Calculated properties

We ran DFT (PBEsol) on the (001) facet of face-centered tetragonal indium metal (9.0 Å slab) and found that its mean distance to the nearest neighbour is 3.300 Å and its distance between the film's outermost nuclei is 6.883 Å.